Calculated properties

tetragonal LiMgF2 in P4/mmm, no. 123, pressurized to 10 GPa by GGA-PBEsol => bulk modulus B0 88 GPa
trigonal LaAl2Pb2 in P-3m1, no. 164 by SevenNet-l3i5 (machine-learned potential) => bulk modulus B0 47 GPa
monoclinic Ti2TaCo3 in Cm, no. 8 by EAM (force field) => bulk modulus B0 146 GPa
trigonal In2PAs in P3m1, no. 156 by GFN1-xTB (tight binding) => bulk modulus B0 61 GPa
InAlSn2O6 in R3 by MACE-MPA-0 (machine-learned potential) => bulk modulus B0 139 GPa
Sn2GeSi in C222 by PET-MAD-S 1.6 (machine-learned potential) => bulk modulus B0 64 GPa
tetragonal YGaN2 in P4/mmm, no. 123 by PET-OMat-S (machine-learned potential) => bulk modulus B0 146 GPa
orthorhombic AgAlSeS in I212121, no. 24 by GGA-PBE => bulk modulus B0 57 GPa
trigonal CdZnSe2 in P3m1, no. 156 by PET-OMAD-S+D3(BJ) (machine-learned potential) => bulk modulus B0 60 GPa
cubic Hf3CrN4 in Pm-3m, no. 221 by SevenNet-l3i5 (machine-learned potential) => bulk modulus B0 239 GPa
trigonal ZrAlN2 in P-3m1, no. 164 by PET-OMat-S (machine-learned potential) => bulk modulus B0 222 GPa
PtAgSn2 in P-3m1 by GGA-PBE => bulk modulus B0 79 GPa
hexagonal Mg6BSi2 in P-62m, no. 189 by SevenNet-l3i5 (machine-learned potential) => bulk modulus B0 61 GPa
orthorhombic In2AlGaSb3As in Amm2, no. 38 by DFT-LDA => bulk modulus B0 53 GPa
rhombohedral IrNiSi4 in R-3m, no. 166 by MACE-MPA-0 (machine-learned potential) => bulk modulus B0 169 GPa
GaAlAsSb in R3m by GGA-PBEsol => bulk modulus B0 61 GPa